Task: estimate the r²SCAN result for ZnBe2S3 (Fdd2).
Answer: formation energy -1.13 eV per atom

Task: estimate the r2SCAN+rVV10 result for the HgAlSbTe(01-15) surface (R3m, #160) (remark: may be polar).
Answer: γ_surf 0.54 J m-2

Task: estimate the r2SCAN, Reuss's bound at 300 K result for Ba₄Zr₃O₁₀ (I4/mmm, #139).
Answer: BR (300 K, r2SCAN) 132.4 GPa

Q: What does r2SCAN+rVV10 give for MnIn2F6 (P-1)?
A: The bulk elastic modulus is 65 GPa.